Computed values

Calculations on ZrRh₃ (Pm3̄m) (using the TiRh₃ cell parameters) with DFT (PBEsol) yield a DOS within ~0.2 eV of E_F of 0.782 states/eV per atom, an average v_F of 4.881 10⁵ m/s, an orientationally averaged unscreened plasma frequency of 6.629 eV and an orientation-averaged ρλ product of 6.659 10⁻¹⁶ Ω m².

With optPBE-vdW, we obtain for MoFe4 (I4/m) a DOS within ~0.2 eV of E_F of 0.741 states/eV per atom, a spin polarization near the Fermi level of 6.21 % and a largest atomic spin magnetic moment of 2.194 μ_B.

Calculations on Tl2Au2Se3S (Amm2) with DFT (PBEsol) yield a DOS within ~0.2 eV of E_F of 0.116 states/eV per atom.

With DFT-LDA, we obtain for ZrNbC (R3m) a DOS within ~0.2 eV of E_F of 0.664 states/eV per atom and an average v_F of 3.833 10⁵ m/s.

With DFT (PBEsol), we obtain for Mg2Rh3In (Cmmm) (-0.75% uniaxial strain along [100]) a DOS within ~0.2 eV of E_F of 0.405 states/eV per atom, an E(ε) − E(0) of 0.516 meV/atom and a uniaxial normal stress (compression negative) of -1.481 GPa.

With HISS+SOC, we obtain for InGaTe (P3m1) (-1% uniaxial strain along [0001]) a DOS within ~0.2 eV of E_F of 0.232 states/eV per atom, an average v_F of 7.777 10⁵ m/s, an E(ε) − E(0) of 0.178 meV/atom and a uniaxial normal stress (compression negative) of -0.187 GPa.

Calculations on MoN (P6₃/mmc) (+0.5% [0001] uniaxial strain) with DFT (r2SCAN) yield a DOS within ~0.2 eV of E_F of 0.353 states/eV per atom, an E(ε) − E(0) of 0.494 meV/atom and a uniaxial normal stress (compression negative) of 3.186 GPa.

Calculations on Ti2N (R-3m) (on the lattice of Mo2N) with TPSS yield a DOS within ~0.2 eV of E_F of 0.979 states/eV per atom and an average v_F of 2.518 10⁵ m/s.

With DFT (PBEsol), we obtain for PdPtNi₂GeSi (P4mm) a DOS within ~0.2 eV of E_F of 0.174 states/eV per atom, an isotropic shear modulus μ (Hill approximation) of 66.38 GPa, an E_VRH of 180.1 GPa, an elastic stiffness coefficient c11 of 263.2 GPa, an elastic stiffness coefficient c12 of 185.3 GPa and an elastic stiffness coefficient c13 of 160.2 GPa.

Calculations on MoNiSi₂ (P4/nmm) (using the TiNiSi₂ cell parameters) with DFT-LDA yield a DOS within ~0.2 eV of E_F of 0.304 states/eV per atom.

With SCAN+rVV10, we obtain for ScIr₂Ga (Fm3̄m) ((110)-plane biaxial strain: +1%) a DOS within ~0.2 eV of E_F of 0.086 states/eV per atom, an E(ε) − E(0) of 3.475 meV/atom and an avg. in-plane stress (+ = tension) of 3.920 GPa.

Calculations on Rb2WOCl5 (I4mm) with hybrid DFT (HSE06) yield a DOS within ~0.2 eV of E_F of 0.430 states/eV per atom.

With DFT (PBEsol), we obtain for ZrTi₃Ge₂ (I4mm) a DOS within ~0.2 eV of E_F of 0.928 states/eV per atom, an isotropic shear modulus μ (Hill approximation) of 62.35 GPa, an E_VRH of 162.1 GPa, an elastic stiffness coefficient c11 of 176.4 GPa, an elastic stiffness coefficient c12 of 131.3 GPa and an elastic stiffness coefficient c13 of 80.71 GPa.

Calculations on InGaB₂P₄ (Amm2) with DFT (PBEsol) yield a DOS within ~0.2 eV of E_F of 0.019 states/eV per atom, an isotropic shear modulus μ (Hill approximation) of 65.50 GPa, an E_VRH of 163.2 GPa, a VRH Poisson's ratio of 0.246, a Vickers hardness predicted by an empirical model of 9.891 GPa and a longitudinal wave velocity of the polycrystalline aggregate of 6.854 km s⁻¹.

With r²SCAN+rVV10+SOC, we obtain for trigonal BaSi2 (P-3m1) (+1.5% biaxial strain in the (10-10) plane) a DOS within ~0.2 eV of E_F of 0.278 states/eV per atom, an average v_F of 5.632 10⁵ m/s, an E(ε) − E(0) of 3.057 meV/atom and an avg. in-plane stress (+ = tension) of 1.420 GPa.

Calculations on LuZrTi₂P₂ (I4mm) ((001)-plane biaxial strain: -1.5%) with r²SCAN+D3(BJ) yield a DOS within ~0.2 eV of E_F of 0.627 states/eV per atom, an E(ε) − E(0) of 7.446 meV/atom and an avg. in-plane stress (+ = tension) of -4.849 GPa.

Calculations on VZn5 (P2/m) (on the lattice of ZrZn5) with DFT (PBEsol) yield a DOS within ~0.2 eV of E_F of 0.458 states/eV per atom.

With DFT-LDA, we obtain for CoNiSn₄ (R3̄m) a DOS within ~0.2 eV of E_F of 0.435 states/eV per atom.

Calculations on Y2RuFeZn (Imm2) with TM yield a DOS within ~0.2 eV of E_F of 0.710 states/eV per atom, a spin polarization near the Fermi level of -7.35 % and a largest atomic spin magnetic moment of 2.165 μ_B.

Calculations on Ti₂RhZn (Fm3̄m) with BLYP yield a DOS within ~0.2 eV of E_F of 1.153 states/eV per atom and an average v_F of 2.321 10⁵ m/s.

Calculations on Ru₂Si (Fm3̄m) (under 12 GPa pressure) with DFT-LDA yield a DOS within ~0.2 eV of E_F of 0.989 states/eV per atom and an average v_F of 5.412 10⁵ m/s.

Calculations on TiHfCN (I4̄m2) with r²SCAN+SOC yield a DOS within ~0.2 eV of E_F of 0.291 states/eV per atom.

Calculations on BaHfAu₂Ga₂ (P6̄m2) with rSCAN yield a DOS within ~0.2 eV of E_F of 0.451 states/eV per atom.

Calculations on TiReSeTe₃ (P3m1) (using the TiZrSeTe₃ cell parameters) with SOGGA yield a DOS within ~0.2 eV of E_F of 0.632 states/eV per atom.